DFT results

4H-SiC, Si(C)-Mg(Si) complex, 4H polytype, charge +1, spin 1/2, on the hexagonal site of Si and the quasi-cubic site of C, about Cs symmetry, nucleus: Si with 3 Si at 2.30 to 2.47 Å, 2 C at 2.31 to 2.33 Å and 1 Mg at 2.46 Å, part of the defect and with the most spin by PBEsol on HSE06 geometries (remark: this charge is never the stable one) -> integrated spin magnetization in the atom's Voronoi volume 0.174 electrons
wurtzite GaN, Tc on the Ga site, charge +1, spin 1/2, about Cs symmetry, nucleus: Tc with 4 N at 1.92 to 2.01 Å, part of the defect and with the most spin by DD-PBE0 on HSE06 geometries -> integrated spin magnetization in the atom's Voronoi volume 0.773 electrons
m-HfO2, Lu(Hf)-F(O) complex, charge +1, spin 1/2, on the O site with 3 Hf at a mean 2.08 Å, about C1 symmetry, nucleus: Hf with 7 O at 2.06 to 2.18 Å, 2.13 Å from the atom with the most spin by r²SCAN on HSE06 geometries -> integrated spin magnetization in the atom's Voronoi volume -0.018 electrons
rutile TiO2, Ru(Ti), charge -1, spin 1/2, about D2h symmetry, nucleus: Ru with 6 O at 2.00 to 2.05 Å, part of the defect and with the most spin by PBEsol on HSE06 geometries -> integrated spin magnetization in the atom's Voronoi volume 0.716 electrons
sinoite (Si2N2O), N(O)-N(O) complex, charge -1, spin 1/2, about Cs symmetry, nucleus: Si with 4 N at 1.70 to 1.73 Å, 1.7 Å from the atom with the most spin, mean of 2 alike by HSE (remark: this charge is never the stable one) -> integrated spin magnetization in the atom's Voronoi volume 0.002 electrons, Ns↑ − Ns↓ in the atom's PAW sphere -0.004 electrons, p contribution to the site's PAW-sphere spin magnetisation -0.009 electrons, atomic d spin population ρd (PAW sphere) 0.007 electrons
ZB InP, V(P)-Sn(In) complex, charge +1, spin 1/2, about Cs symmetry, nucleus: P with 4 In at 2.55 to 2.58 Å, 2.55 Å from the atom with the most spin, mean of 2 alike by PBEsol on HSE06 geometries (remark: this charge is never the stable one) -> integrated spin magnetization in the atom's Voronoi volume 0.047 electrons
zircon-type HfSiO4, V(Si)-Ti(Hf) complex, charge -1, spin 1/2, about C2v symmetry, nucleus: Si with 4 O at 1.62 to 1.64 Å, 3.36 Å from the atom with the most spin, mean of 2 alike by PBEsol on HSE06 geometries -> integrated spin magnetization in the atom's Voronoi volume 0.000 electrons
zinc blende GaAs (No. 216), Te(As)-As(Ga) complex, charge 0, spin 1/2, about C3v symmetry, nucleus: Te with 3 Ga at 2.63 Å, part of the defect, 3.43 Å from the atom with the most spin by DD-PBE0 on HSE06 geometries -> integrated spin magnetization in the atom's Voronoi volume 0.022 electrons
HfZrO4 (No. 7), V(O)-Mg(Hf) complex, polar orthorhombic phase, Hf and Zr in alternate (001) planes, charge +1, spin 1/2, on the O site with 2 Hf and 1 Zr at a mean 2.11 Å, about C1 symmetry, nucleus: Hf with 7 O at 2.03 to 2.28 Å, 3.16 Å from the atom with the most spin by PBEsol on HSE06 geometries (remark: this charge is never the stable one) -> integrated spin magnetization in the atom's Voronoi volume -0.004 electrons
diamond cubic Si, Te(Si)-Ge(Si) complex, charge +1, spin 1/2, about C3v symmetry, nucleus: Ge with 3 Si at 2.37 to 2.38 Å and 1 Te at 2.73 Å, part of the defect and with the most spin by HSE (remark: probably depends on the cell's size; sensitive to the k-mesh) -> integrated spin magnetization in the atom's Voronoi volume 0.091 electrons, Ns↑ − Ns↓ in the atom's PAW sphere 0.002 electrons, p contribution to the site's PAW-sphere spin magnetisation 0.043 electrons
antiferrodistortive SrTiO3, Cd(Ti), charge -1, spin 1/2, about C1 symmetry, nucleus: Cd with 6 O at 2.14 to 2.22 Å, part of the defect, 4.38 Å from the atom with the most spin by PBEsol on HSE06 geometries (remark: this charge is never the stable one; some of the distortion may be the host's own) -> integrated spin magnetization in the atom's Voronoi volume 0.044 electrons
alpha-Ge, V(Ge)-S(Ge) complex, at the measured lattice, charge +1, spin 1/2, about Cs symmetry, nucleus: Ge with 4 Ge at 2.44 to 2.48 Å, 5.85 Å from the atom with the most spin, mean of 2 alike by PBEsol on HSE06 geometries (remark: probably depends on the cell's size; sensitive to the k-mesh) -> integrated spin magnetization in the atom's Voronoi volume 0.032 electrons